First-principles data

formula  space group  case  theory  remark  result
AlInCdSe4  I-4, no. 82  chlorine replacing selenium, 1-in-20 replacement  LDA  doubtful  total magnetic moment per cell 0.275 μ_B; highest spin moment of any atom 0.067 μ_B
SnCr2ZnO6  R3, no. 146  neutral chromium-on-tin antisite, 40-atom supercell  TASK  -  total magnetic moment per cell 26 μ_B; highest spin moment of any atom 3.093 μ_B
NaO2Cl  C2/c, no. 15  selenium replacing chlorine, 1-in-6 replacement  optB88-vdW  -  total magnetic moment per cell 1 μ_B; highest spin moment of any atom 0.486 μ_B
cubic SrTiO3  Pm-3m  Hf substituting for Sr, 1 in 8  BEEF-vdW  doubtful: the moment doesn't fit the electron count, so bands are partly filled on this k-mesh  total magnetic moment per cell 0.665 μ_B; highest spin moment of any atom 0.074 μ_B
CrVMoO7  P-1  Ti substituting for Cr, 1 in 4  r2SCAN  -  total magnetic moment per cell 10 μ_B; highest spin moment of any atom 2.472 μ_B
TiHfSr2O6  C2/m, no. 12  neutral fluorine at an interstitial site, 30-atom supercell  r²SCAN+rVV10  -  total magnetic moment per cell 1 μ_B; highest spin moment of any atom 0.451 μ_B
cubic HgTe  F-43m, no. 216  iron replacing mercury, 1-in-16 replacement  LDA  doubtful: the moment doesn't fit the electron count, so bands are partly filled on this k-mesh  total magnetic moment per cell 4.25 μ_B; highest spin moment of any atom 3.348 μ_B
MnAgBr3  C2/m, no. 12  neutral vacant bromine site (site 2 of 2), 30-atom supercell  r2SCAN  -  total magnetic moment per cell 29 μ_B; highest spin moment of any atom 4.492 μ_B
Zn3Rb6PTe5  P1, no. 1  intermediate pair configuration  r²SCAN+D3(BJ)  -  total magnetic moment per cell 2 μ_B; highest spin moment of any atom 0.469 μ_B
BeMgSi2As4  I-4, no. 82  neutral vacant silicon site (site 2 of 2), 64-atom supercell  r²SCAN+D4  -  total magnetic moment per cell 2.003 μ_B; highest spin moment of any atom 0.193 μ_B
W2ZrO8  Pmn21, no. 31  lanthanum replacing zirconium, 1-in-4 replacement  r2SCAN  -  total magnetic moment per cell 1 μ_B; highest spin moment of any atom 0.228 μ_B
HgCd3Mg2S6  Cm, no. 8  antimony replacing sulfur (next to 3 Cd and 1 Mg), 1-in-18 replacement  PBEsol  -  total magnetic moment per cell 1 μ_B; highest spin moment of any atom 0.266 μ_B
Cu2HgBr3I  Cm  neutral Br vacancy (site 2 of 2), 35-atom cell  PBEsol  doubtful: the moment doesn't fit the electron count, so bands are partly filled on this k-mesh  total magnetic moment per cell 0.513 μ_B; highest spin moment of any atom 0.058 μ_B
Al2CaO4  P21/m, no. 11  chromium replacing aluminum (site 2 of 2), 1-in-8 replacement  PBEsol  -  total magnetic moment per cell 3 μ_B; highest spin moment of any atom 2.410 μ_B
Bi2Mg2NaK  P4mm, no. 99  germanium replacing bismuth (site 1 of 2), 1-in-8 replacement  PBEsol  doubtful  total magnetic moment per cell 0.309 μ_B; highest spin moment of any atom 0.061 μ_B
TaVO4  I41md, no. 109  hafnium replacing tantalum, 1-in-6 replacement  r²SCAN+rVV10  -  total magnetic moment per cell 11 μ_B; highest spin moment of any atom 1.623 μ_B
zircon-type VLuO4  I41/amd, no. 141  tantalum replacing lutetium, 1-in-6 replacement  r2SCAN  -  total magnetic moment per cell 2 μ_B
γ-TeO2  P212121  As substituting for O (next to 1 Te), 1 in 16  r²SCAN+D3(BJ)  -  total magnetic moment per cell 1 μ_B; highest spin moment of any atom 0.505 μ_B
PdF4  Fdd2, no. 43  oxygen replacing fluorine (1-fold site), doped with 12.5% oxygen  LDA  -  total magnetic moment per cell 1 μ_B; highest spin moment of any atom 0.541 μ_B
CsC2N2I3  Pmmn, no. 59  oxygen replacing nitrogen, 1-in-8 replacement  r²SCAN+D4  -  total magnetic moment per cell 1 μ_B; highest spin moment of any atom 0.428 μ_B
MnAg2Cl5  P1, no. 1  neutral manganese-on-silver antisite (4-fold site), 32-atom supercell  r2SCAN  -  total magnetic moment per cell 22 μ_B; highest spin moment of any atom 4.483 μ_B
cotunnite-type SnCl2  Pnma, no. 62  aluminum replacing tin, 1-in-8 replacement  PBEsol  -  total magnetic moment per cell 1 μ_B; highest spin moment of any atom 0.438 μ_B
AlGa3In4P8  Pm, no. 6  neutral vacant indium site (site 1 of 4), 32-atom supercell  r2SCAN  doubtful  total magnetic moment per cell 1.001 μ_B
MnTl2NaCl6  I4/m, no. 87  cadmium replacing sodium, 1-in-5 replacement  PBEsol  -  total magnetic moment per cell 21 μ_B; highest spin moment of any atom 3.743 μ_B
Bi4Sr8OF2  I4/mmm, no. 139  tin replacing bismuth (14-fold site), 1-in-8 replacement  r2SCAN  doubtful: the moment doesn't fit the electron count, so bands are partly filled on this k-mesh  total magnetic moment per cell 0.546 μ_B; highest spin moment of any atom 0.173 μ_B
wolframite-type NbScO4  P2/c, no. 13  barium replacing niobium, 1-in-4 replacement  rMS-RPBEl  -  total magnetic moment per cell 3 μ_B; highest spin moment of any atom 0.511 μ_B
Al2PAs  P3m1  Si substituting for Al (site 5 of 8), 1 in 32  r2SCAN  doubtful: the moment doesn't fit the electron count, so bands are partly filled on this k-mesh  total magnetic moment per cell 0.770 μ_B; highest spin moment of any atom 0.119 μ_B
GaSc5N6  Pmmm, no. 47  carbon replacing nitrogen (site 2 of 4), 1-in-24 replacement  PBEsol  doubtful  total magnetic moment per cell 0.131 μ_B; highest spin moment of any atom 0.042 μ_B
VBa2O4  P21/c, no. 14  bromine replacing oxygen (site 4 of 4), 1-in-16 replacement  r2SCAN  -  total magnetic moment per cell 5 μ_B
bixbyite Y2O3  -  hydrogen replacing oxygen, 1-in-24 replacement  r²SCAN+D3(BJ)-ATM  -  total magnetic moment per cell 1 μ_B; highest spin moment of any atom 0.057 μ_B
Ta2O5  Cmmm  Gd substituting for Ta, 1 in 12  PBEsol+SOC  -  total magnetic moment per cell 4.958 μ_B; highest spin moment of any atom 6.672 μ_B; magnitude of the largest atomic orbital magnetic moment 0.024 μ_B
Ba2LaRuO6  P-1  Lu substituting for Ba, 1 in 6  r²SCAN+rVV10  not the ground state  total magnetic moment per cell 8 μ_B